With r2SCAN + T-matrix and Boltzmann transport, we obtain for substitutional Al on the Zn site in GaInO4Zn (space group R3m, #160) (ordered model, charge +1, no free-carrier scattering, 1e20 defects/cm³) (remark: this method missed its lab check on dopants that give free carriers; the defect's scattering is probably a little low; the real, disordered material conducts heat much less well) a mean defect-induced phonon scattering rate at 0.5 THz of 0.012 ns⁻¹, a mean defect-induced phonon scattering rate at 1 THz of 0.21 ns⁻¹, a mean defect-induced phonon scattering rate at 1.5 THz of 1.6 ns⁻¹ and a mean defect-induced phonon scattering rate at 2 THz of 3.7 ns⁻¹.